Computed values

TM predicts that ZrRh₂₆ (Fm3̄m) has a N(E) within ~0.4 eV of E_F of 1.323 states/eV per atom.